formula & symmetry & system & method & volume [Å³ per atom] \\
\hline
NiPdGeSi & Pm, No. 6 & 1/1 superlattice & DFT-PBE & 14.4 \\
MnFeCo & I4mm, No. 107 & - & MEAM (force field) & 11.6 \\
AlGaPAs & Pmm2, No. 25 & 1/1 superlattice & GFN1-xTB (tight binding) & 22.2 \\
SnGeTe2 & R3m, No. 160 & 1/1 superlattice & DFT-PBEsol & 28.5 \\
RuPtNi2Si4 & Pm & 1 + 1 superlattice & PET-OMat-S (machine-learned potential) & 13.4 \\
Cu2Co2N & P4/mmm, No. 123 & - & MACE-MPA-0 (machine-learned potential) & 10.8 \\
In3GaTe2Se2 & P3m1, No. 156 & - & MACE-MPA-0+D3(BJ) (machine-learned potential) & 31.2 \\
PdAuCu2Sn4 & Pmm2, No. 25 & 2/2 superlattice & DFT-PBE & 20.9 \\